| compound | symmetry | system | theory | dρ_0/dc (c → 0) [μΩ cm per at.%] |
|---|---|---|---|---|
| cubic Rh | Fm-3m | (N_i + V_Rh) complex | RPBE + defect scattering theory | 4.83 |